| Compound | System | Functional | Remark | Change in adsorption energy from the clean surface (positive if weaker) [eV] |
|---|---|---|---|---|
| NH3 on Mo(110) in the presence of preadsorbed Cp (2.3 × 10¹⁴ cm⁻²) | 1.75 nm² cell | RPBE//rev-vdW-DF2 | the same calculation in rev-vdW-DF2 missed its lab check on clean surfaces; the clean surface's cell may differ in width | 0.53 |
| N2H4 adsorbed on the Ru(0001) surface with 1.3 preadsorbed EtCp ligands per nm² | 1.59 nm² cell | r2SCAN+rVV10//rev-vdW-DF2 | the same calculation in rev-vdW-DF2 missed its lab check on clean surfaces; the clean surface's cell may differ in width | 0.29 |